{"compound": "cyclo[CCHCHCHCH] ligand loss from Ir(cyclo[CCHCHCHCH])(CO)2* to give Ir(CO)2* and cyclo[CCHCHCHCH]* on Al/Ir-terminated IrAl(110)", "method": "harmonic transition-state theory on optB88-vdW//rev-vdW-DF2", "remark": "the same calculation in rev-vdW-DF2 missed its lab check on barriers; an adsorbate's ring lies on the surface, and has nearly left its metal", "log10(k_f/s⁻¹) at 200 °C": 3.7, "log10(k_f/s⁻¹) at 300 °C": 5.4, "log10(k_f/s⁻¹) at 400 °C": 6.6}
{"compound": "reaction Al(CH3CH(CH2)CH3)2(dmap)* → Al(CH3CH(CH2)CH3)(dmap)* + CH3CH(CH2)CH3* on Al/Cu-terminated θ-CuAl2(101)", "system": "dmap: 1-dimethylamino-2-propoxide", "method": "harmonic transition-state theory on RPBE//rev-vdW-DF2", "log10(k_f/s⁻¹) at 200 °C": 0.4, "log10(k_f/s⁻¹) at 300 °C": 2.5, "log10(k_f/s⁻¹) at 400 °C": 4.0, "log10 of the reverse rate constant in s⁻¹ at 300 °C, per site at unit coverages": -2.4, "log10 of the probability of reaction per surface impingement from the gas at 300 °C": -17.9}
{"compound": "MoI4* + SiI3* → MoI3* + SiI4* on the Si-terminated hexagonal MoSi2(10-11) surface", "method": "harmonic transition-state theory on rev-vdW-DF2", "remark": "this method missed its lab check on barriers; the surface itself rearranges; an adsorbate has partly split", "log₁₀(k_1/s⁻¹), forward step, per site with θ = 1 for each adsorbed reactant, T = 200 °C": -6.2, "log₁₀(k_1/s⁻¹), forward step, per site with θ = 1 for each adsorbed reactant, T = 300 °C": -2.9, "log₁₀(k_1/s⁻¹), forward step, per site with θ = 1 for each adsorbed reactant, T = 400 °C": -0.5}
{"compound": "dissociation of adsorbed CH3OH into adsorbed CH2OH and H on Cl-precovered Ru(0001) (5.9 Cl atoms per nm²)", "system": "1.02 nm² cell", "method": "harmonic transition-state theory on r²SCAN+rVV10//rev-vdW-DF2", "remark": "the same calculation in rev-vdW-DF2 missed its lab check on clean surfaces' barriers", "log10(k_f/s⁻¹) at 200 °C": 3.9, "log10(k_f/s⁻¹) at 300 °C": 5.4, "log10(k_f/s⁻¹) at 400 °C": 6.4, "log10 of the reverse rate constant in s⁻¹ at 300 °C, per site at unit coverages": 7.3}
{"compound": "reaction Si2H6* → 2 SiH3* on Co/Si-terminated CoSi(100) precovered with 0.6 iPr-dad per nm²", "system": "1.56 nm² cell, iPr-dad: 1,4-diisopropyl-1,4-diazabutadiene", "method": "harmonic transition-state theory on optB88-vdW//rev-vdW-DF2", "remark": "the same calculation in rev-vdW-DF2 missed its lab check on clean surfaces' barriers; it may split as it lands", "log10(k_f/s⁻¹) at 200 °C": 5.4, "log10(k_f/s⁻¹) at 300 °C": 6.6, "log10(k_f/s⁻¹) at 400 °C": 7.4}
{"compound": "the reaction CH2CCHCCH* → CH2CCHC* + CH* on Sc/Si-terminated ScSi(010) (axes c < a < b)", "method": "harmonic transition-state theory on rev-vdW-DF2", "remark": "this method missed its lab check on barriers", "log10(k_f/s⁻¹) at 200 °C": 1.7, "log10(k_f/s⁻¹) at 300 °C": 3.7, "log10(k_f/s⁻¹) at 400 °C": 5.2, "log10 of the reverse rate constant in s⁻¹ at 300 °C, per site at unit coverages": 6.5, "log10 of the probability of reaction per surface impingement from the gas at 300 °C": 0.0}
{"compound": "reaction Ta(Cp)* → Ta* + (Cp)* on Si-terminated TaSi2(10-12) precovered with 15.7 Si per nm²", "system": "1.53 nm² cell", "method": "harmonic transition-state theory on r²SCAN+rVV10//rev-vdW-DF2", "remark": "the same calculation in rev-vdW-DF2 missed its lab check on clean surfaces' barriers; the surface itself rearranges; the layer has a lower arrangement that the search missed; the layer is metastable; DFT didn't follow the whole path", "log10(k_f/s⁻¹) at 200 °C": -24.6, "log10(k_f/s⁻¹) at 300 °C": -18.0, "log10(k_f/s⁻¹) at 400 °C": -13.3}
{"compound": "reaction MoCp2* + O* → Mo(Cp)* + cyclo[CH(O)CHCHCHCH]* on Mo(111)", "method": "harmonic transition-state theory on r²SCAN+rVV10//rev-vdW-DF2", "remark": "the same calculation in rev-vdW-DF2 missed its lab check on barriers; an adsorbate's ring lies on the surface, and has nearly left its metal; only an estimate, as no saddle converged", "log₁₀(k_1/s⁻¹), forward step, per site with θ = 1 for each adsorbed reactant, T = 200 °C": -11.2, "log₁₀(k_1/s⁻¹), forward step, per site with θ = 1 for each adsorbed reactant, T = 300 °C": -7.0, "log₁₀(k_1/s⁻¹), forward step, per site with θ = 1 for each adsorbed reactant, T = 400 °C": -4.1}
{"compound": "reaction Ta(cyclo[CCHCHCHCH])(Cp)* → Ta(Cp)* + cyclo[CCHCHCHCH]* on N-terminated ε-TaN(10-11)", "method": "harmonic transition-state theory on rev-vdW-DF2", "remark": "this method missed its lab check on barriers; an adsorbate's ring lies on the surface, and has nearly left its metal; a much lower path may exist", "log10(k_f/s⁻¹) at 200 °C": -4.4, "log10(k_f/s⁻¹) at 300 °C": -1.2, "log10(k_f/s⁻¹) at 400 °C": 1.1}
{"compound": "CHCN* dissociating to CH* + CN* on Al/Cu-terminated η2 CuAl(001) in the b < c < a axis convention", "method": "harmonic transition-state theory on rev-vdW-DF2", "remark": "this method missed its lab check on barriers", "log10(k_f/s⁻¹) at 200 °C": -8.2, "log10(k_f/s⁻¹) at 300 °C": -4.4, "log10(k_f/s⁻¹) at 400 °C": -1.7, "log10 of the reverse rate constant in s⁻¹ at 300 °C, per site at unit coverages": 0.5}
{"compound": "the reaction SiCl* → Cl* + Si* on Rh(100)", "method": "harmonic transition-state theory on r²SCAN+rVV10//rev-vdW-DF2", "remark": "the same calculation in rev-vdW-DF2 missed its lab check on barriers", "log10(k_f/s⁻¹) at 200 °C": 3.9, "log10(k_f/s⁻¹) at 300 °C": 5.4, "log10(k_f/s⁻¹) at 400 °C": 6.4, "log10 of the reverse rate constant in s⁻¹ at 300 °C, per site at unit coverages": 2.4}
{"compound": "the reaction Ni(tmeda)(C2H5)Cl* → Ni(tmeda)Cl* + C2H5* on Ni(111)", "system": "tmeda: tetramethylethylenediamine", "method": "harmonic transition-state theory on rev-vdW-DF2", "remark": "this method missed its lab check on barriers; the barrier may be too low, as DFT didn't follow the whole path", "log10(k_f/s⁻¹) at 200 °C": 10.8, "log10(k_f/s⁻¹) at 300 °C": 11.1, "log10(k_f/s⁻¹) at 400 °C": 11.3, "log10 of the reverse rate constant in s⁻¹ at 300 °C, per site at unit coverages": 4.5}
{"compound": "elementary step WO2Cl2* → WOCl2* + O* on tetragonal WSi2(112) (Si termination) with CH3 pre-adsorbed at 4.8 per nm²", "system": "1.24 nm² cell", "method": "harmonic transition-state theory on rev-vdW-DF2", "remark": "this method missed its lab check on clean surfaces' barriers; the surface itself rearranges; the layer rearranges into a higher form than its reference, and a lower one may exist; the saddle has no imaginary mode on a rigid slab; may be too fast, as any rise to the separated fragments isn't counted", "log10(k_f/s⁻¹) at 200 °C": 10.2, "log10(k_f/s⁻¹) at 300 °C": 10.5, "log10(k_f/s⁻¹) at 400 °C": 10.8}
{"compound": "the reaction SiH3Cl* → SiH3* + Cl* on Si-terminated MnP-type RhSi(011) (axes b < a < c) precovered with 8.8 Cl per nm²", "system": "1.58 nm² cell", "method": "harmonic transition-state theory on rev-vdW-DF2", "remark": "this method missed its lab check on clean surfaces' barriers", "log10(k_f/s⁻¹) at 200 °C": -4.0, "log10(k_f/s⁻¹) at 300 °C": -1.3, "log10(k_f/s⁻¹) at 400 °C": 0.6, "log10 of the reverse rate constant in s⁻¹ at 300 °C, per site at unit coverages": -2.2, "log₁₀ of the reaction probability per gas-surface collision at 300 °C, without blocking by the layer": -14.6}
{"compound": "the reaction SiI3OCH3* → SiI2OCH3* + I* on Si-terminated NbSi2(10-12)", "method": "harmonic transition-state theory on r²SCAN+rVV10//rev-vdW-DF2", "remark": "the same calculation in rev-vdW-DF2 missed its lab check on barriers; further bonds break past the saddle", "log10(k_f/s⁻¹) at 200 °C": 11.0, "log10(k_f/s⁻¹) at 300 °C": 11.4, "log10(k_f/s⁻¹) at 400 °C": 11.7, "log10 of the reverse rate constant in s⁻¹ at 300 °C, per site at unit coverages": -3.8, "log10 of the probability of reaction per surface impingement from the gas at 300 °C": -0.3}
{"compound": "HCOOH* → CHOH* + O* on Ir(211) precovered with 1.8 CH2CHCH2/nm²", "system": "1.09 nm² cell", "method": "harmonic transition-state theory on optB88-vdW//rev-vdW-DF2", "remark": "the same calculation in rev-vdW-DF2 missed its lab check on clean surfaces' barriers", "log10(k_f/s⁻¹) at 200 °C": 5.3, "log10(k_f/s⁻¹) at 300 °C": 6.6, "log10(k_f/s⁻¹) at 400 °C": 7.5, "log10 of the reverse rate constant in s⁻¹ at 300 °C, per site at unit coverages": 1.8}